compound; space group; system; functional; remark; result
cubic ZnCu4Hf; F-43m; -; DFT-LDA; -; DOS within ~0.2 eV of E_F 0.196 states/eV per atom
tetragonal Fe3Ta2Nb; P4/mmm; -; DFT-LDA; -; "DOS within ~0.2 eV of E_F 0.863 states/eV per atom; spin polarization near E_F 54.28 %; Voigt–Reuss–Hill shear modulus 63.98 GPa; VRH-averaged elastic modulus E 176.9 GPa; stiffness matrix element C11 351.3 GPa; stiffness matrix element C12 198.7 GPa"
tetragonal TlPd2Pt; P4/mmm; -; DFT-LDA; -; "DOS within ~0.2 eV of E_F 0.869 states/eV per atom; mean Fermi speed 3.408 10⁵ m/s"
TaV2Si6; C222; at 7.5 GPa; GGA-PBEsol; -; DOS within ~0.2 eV of E_F 0.482 states/eV per atom
monoclinic InB3NP3; Pm; pressure: 9 GPa; HSE; -; DOS within ~0.2 eV of E_F 0.127 states/eV per atom
tetragonal Mn3NbTi2; P4/mmm; uniaxial strain ε = -2.25% along [001]; MS-B86bl; doubtful: the k-mesh, or the interpolation on it, may be too coarse; DOS within ~0.2 eV of E_F 0.969 states/eV per atom
monoclinic ordered WSe0.5Te1.5; Pm; -; revTPSS; -; DOS within ~0.2 eV of E_F 0.206 states/eV per atom
hexagonal HgCaAs; P6_3/mmc; -; vdW-DF2; -; DOS within ~0.2 eV of E_F 0.470 states/eV per atom
rhombohedral MoCu2Cl6; R3; -; rev-vdW-DF2; -; "DOS within ~0.2 eV of E_F 0.536 states/eV per atom; spin polarization near E_F 100 %; max. atomic spin moment m_s 1.727 Bohr magnetons"
Ir3Cu2Zn3; Immm; -; r²SCAN; -; DOS within ~0.2 eV of E_F 0.561 states/eV per atom
trigonal Ni2RhCo7; P3m1; -; MVS; -; "DOS within ~0.2 eV of E_F 0.834 states/eV per atom; spin polarization near E_F -67.31 %; max. atomic spin moment m_s 1.963 Bohr magnetons"
hexagonal GaMnHfC; P-6m2; magnetic ordering: ferromagnetic; r²SCAN; -; "DOS within ~0.2 eV of E_F 0.446 states/eV per atom; spin polarization near E_F 11.06 %; max. atomic spin moment m_s 2.597 Bohr magnetons"